DFT results

an O vacancy with added 2 H near the interface of amorphous SiO2 on amorphous InGaZnO4 (model 2), 5.7 Å into the amorphous SiO2 from interface 1 by DFT-HSE06 (remark: one site in one model; the passivant doesn't stay bonded at the defect; includes a wider rearrangement of the stack; its depth differs with its charge; not checked against measurements) → binding energy of 2 H atoms relative to separate interstitials 5.0 Å into amorphous SiO2 (positive if bound), Fermi level at the amorphous InGaZnO4 valence-band edge -0.43 eV, binding energy (positive if bound) relative to 2 separate atoms of interstitial H 5.0 Å into the amorphous SiO2, Fermi level at mid-gap of amorphous InGaZnO4 -0.43 eV